Calculated properties

[N12] (001) La3Ni2Si3 surface (Cmcm, #63), 7.6 Å thin film (remark: doubtful: it includes the strain energy of another functional's geometry): surface energy = 1.5 J/m²
[DFT-r2SCAN] (110) InGa2Sb3 surface (Cmc21, #36), 8.6 Å thin film: surface energy = 0.4 J/m²
[DFT-HSE06] (110) Pb7S2Se2Te3 surface (P-1, #2), 8.5 Å thin film: surface energy = 0.3 J/m²
[DFT-PBEsol] NbAu2Ag (P4/mmm), (110) surface, 6.1 Å film: surface energy = 1.6 J/m²